PbSb4Te7 (P-3m1): calculated and measured properties

Lattice constant a: calculated: rVV10 4.436 Å; PBE+D3(BJ) 4.32 Å | experiment: 4.306 Å (trigonal)
Lattice constant c: calculated: rVV10 24.19 Å; PBE+D3(BJ) 23.64 Å | experiment: 24.017 Å (trigonal)